DFT results

formula	space group	system	functional	remark	result
Ni₂AuZn	I4/mmm	-	PET-OMat-S (machine-learned potential)	-	isotropic shear modulus μ (Hill approximation) 46.57 GPa; VRH Young's modulus 127.0 GPa; C11 207.7 GPa; C12 111.5 GPa; C13 143.9 GPa; C33 180.6 GPa
Ti₃VRu₂Si₄	Amm2	-1.5% uniaxial strain along [010]	GGA-PBEsol	-	cell volume per atom 14 Å^3/atom
La₃LuBiSb₃	Amm2	+1.5% biaxial strain in the (001) plane	r²SCAN	-	maximum first-shell Bi–neighbour separation r_max 3.337 angstrom; out-of-plane strain normal to (001) -1.063 %
SnGe₄Se₅	C2/m	-	SevenNet-l3i5 (machine-learned potential)	-	lowest zone-centre optic mode frequency (negative when imaginary) -80.14 1/cm
InNbS₃	P2₁/m	-	rev-vdW-DF2	-	E_f -0.9 eV per atom
HfVW₂N₂	Amm2	-	MACE-MPA-0 (machine-learned potential)	-	E_f -0.6 eV per atom
RhSn	Pm-3m	-	PET-MAD-S 1.6 (machine-learned potential)	-	relative total energy (P213 phase taken as zero) 160.2 meV/atom
MgCdZnSe₃	P6₃mc	at 3 GPa	WC	-	theoretical bandgap 1.0 eV
NaCd₄Bi₃	P4/mmm	-	r²SCAN	-	cell volume per atom 31 Å^3/atom
Mn₂Ru₅RhGa₄	Cm	+2% biaxial strain in the (010) plane	GGA-PBEsol	not the ground state	net magnetization 0.4 μB/atom
InMnGaCl6	P312	spins ferromagnetic	mBEEF	-	theoretical bandgap 2.5 eV
Zn₄SSe₂Te	P-4m2	-	MACE-MPA-0+D3(BJ) (machine-learned potential)	-	E_f -0.6 eV per atom
NbSn₂S₆	C2/m	on the lattice of VSn2S6	r²SCAN+D3(BJ)	-	theoretical bandgap 0.0 eV
BaBiPS₄	C2/m	-	GGA-PBEsol	-	cell volume per atom 25 Å^3/atom
CuPt₂AgAl₄	Cmmm	on the lattice of CuPt2NiAl4	LAK	-	theoretical bandgap 0.0 eV
Nb₂S₉	C2/c	-	SCAN+rVV10	doubtful: it includes the strain energy of another functional's geometry	E_f -0.7 eV per atom
Ag₇Al₂	P-3m1	-	PET-OMat-S (machine-learned potential)	-	cell volume per atom 17 Å^3/atom
SiO₂	P2₁/c	-	r²SCAN	doubtful	hole effective mass (harmonic mean over directions) 2.903 m_0
Sc3TiSn2N2	P3m1	-	PET-OMat-S (machine-learned potential)	-	isotropic shear modulus μ (Hill approximation) 76.56 GPa; VRH Young's modulus 186.8 GPa; C11 210.9 GPa; C12 68.82 GPa; C13 53.85 GPa; C33 227.0 GPa
matlockite-type CaFCl	-	-2.4% biaxial strain in the (001) plane	GW (G0W0@LDA)	-	theoretical min. direct gap 8.813 eV
Ca₃AsClBr₂	P4/mmm	-	SCAN	-	theoretical bandgap 2.0 eV
Zr₃Nb₃Ir₂	Pmm2	-	HSE06	-	density of states within about 0.2 eV of the Fermi energy 0.617 states/eV per atom
NpCl₃	P6₃/m	-	GGA-PBEsol	-	maximum atom-resolved spin moment 3.929 μB
Zr8MnNi	C2/m	-1.5% uniaxial strain along [010]	LDA	-	density of states within about 0.2 eV of the Fermi energy 1.221 states/eV per atom